Q: What does r2SCAN+rVV10 give for C24H31BN9Tl [R3m, no. 160]?
A: The calculated direct band gap is 4.40 eV and the calculated band gap with SOC is 4.40 eV.

Q: What does r2SCAN+rVV10 give for C22H23ClN2O3 [P1, no. 1]?
A: The valence-band separation Ev1 − Ev2 is 0.15 eV.